CuAu-I ordered In0.5Ga0.5As, Zn substituting for In (ZnIn), sublattice concentration 1/8 | PBE+D3(BJ) (remark: doubtful: it includes the strain energy of another functional's geometry) | ΔE_sub: 0.34 eV
ordered Sn0.75Ge0.25O2 [Pmmm, No. 47], neutral Sn vacancy (VSn) (site 2 of 3), vs. pure elements, 24 atoms/cell | r2SCAN+rVV10 (remark: doubtful: it includes the strain energy of another functional's geometry) | formation energy E_f: 13.53 eV
Sb2Se2Te [R3m], sheet, 3 layers | PET-OMat-S+D3(BJ) (machine-learned potential) | cleavage energy: 0.42 J/m^2
Mg2CdO3(010) slab [Immm, No. 71], 4.4 Å thick film | PBEsol | γ_surf: 0.75 J/m^2
Ga2AsN [Cm, No. 8] | PBEsol | E_f: -0.27 eV atom⁻¹
FeC2N2Te2 [C2/m], sheet, 2 layers | HSE06 (remark: doubtful) | computed bandgap energy: 2.19 eV
VPtSi [F-43m], (110) surface, 10.2 Å film | PBEsol (remark: doubtful) | mean NN distance: 2.442 angstrom | slab thickness d between the centres of the outermost atoms: 8.220 angstrom | shortest interatomic contact: 2.359 angstrom
ordered Ge1.5Si1.5N4 [R3, No. 146], neutral Ge vacancy (VGe), 28 atoms per supercell | PBEsol | computed max. energy gap near EF: 2.196 eV | computed HOMO-LUMO gap: 0.000 eV
PdInSn [P3m1, No. 156] | MACE-MPA-0 (machine-learned potential) | E_f: -0.28 eV atom⁻¹
AlNbO4 [Cmmm], (010) surface, 9.7 Å film | LDA | γ_surf: 0.70 J/m^2
ordered Mg0.5Zn0.5O(110) slab [P4/mmm, No. 123], 4.2 Å thick film | MACE-MPA-0 (machine-learned potential) | γ_surf: 0.70 J/m^2
TiNiSi(100) slab [P4/nmm, No. 129], 9.0 Å thick film | PBE | γ_surf: 2.39 J/m^2